First-principles data

Compound, Space group, System, Method, Remark, Result
ScHf₅N₅, "P1̄, #2", -, BEEF-vdW, -, DOS within ~0.4 eV of E_F 0.329 states/eV per atom
Hf₂Ni₄ZnGa, -, "slab cut parallel to the (101̄0) plane, about 10 Å thick, with platinum in place of the outermost nickel", HSE06, -, work function Φ 4.11 eV
Cu5In, Cmmm, "(100) surface, 3.8 Å film", r2SCAN, -, work function Φ 4.39 eV
K4Zn2PbSn, Amm2, -, HSE06, -, calculated E_gap 0.58 eV
(001) BaCrO₄ surface, "Cmcm, #63", t_film = 7.9 Å, PBEsol, -, ionization potential (IP) 6.94 eV
HfTaS₂Se₂, -, "vanadium substitutional on Hf in a sheet, 1/6 substitution", LDA, doubtful, work function Φ 5.23 eV
LaGa₂Al₂, "I4/mmm, #139", "Ge substitutional on Al, doped with 25% germanium", r2SCAN, -, DOS within ~0.4 eV of E_F 0.426 states/eV per atom
(112̄0) WAlN₂ surface, "P3m1, #156", t_film = 4.5 Å, PET-OMAD-S (machine-learned potential), -, specific surface energy 1.90 J m⁻²
BaMgAu, "P6̄m2, #187", "neutral Au on the Mg site, periodic cell with 24 atoms", r2SCAN, -, average outward movement of the atoms coordinating the defect site 0.100 Å; largest displacement of a host atom 0.139 Å
NaAgCl₆, "P1̄, #2", "neutral interstitial Li, periodic cell with 32 atoms", PBEsol, doubtful, net spin magnetisation per cell 0.000 μB; maximum spin magnetic moment on a single atom 0.000 μB
Rb₂AgAsS₄, "P1̄, #2", "P substitutional on S (site 3 of 4), 1/16 substitution", r²SCAN+D3(BJ)-ATM, -, net spin magnetisation per cell 1 μB; maximum spin magnetic moment on a single atom 0.329 μB
Ga6PSb5, Pm, -, r²SCAN+D3(BJ)-ATM, -, DOS within ~0.4 eV of E_F 0.032 states/eV per atom
h-W₂N₃, -, "Nb substitutional on W, 1/16 substitution", optB88-vdW, -, DOS within ~0.4 eV of E_F 0.395 states/eV per atom
HZn₂BO₄, "P2₁, #4", "Cu substitutional on Zn (site 2 of 2), 1/8 substitution", HSE06, -, substitution energy 2.13 eV
(112̄0) CaCuSb surface, "P6₃/mmc, #194", t_film = 4.4 Å, r2SCAN, -, specific surface energy 0.87 J m⁻²
Ga₂TaSbO₈, "Cmmm, #65", "neutral missing Ga atom, periodic cell with 24 atoms", r2SCAN, -, calculated largest E_g near the Fermi energy 1.388 eV; calculated HOMO-LUMO gap 0.578 eV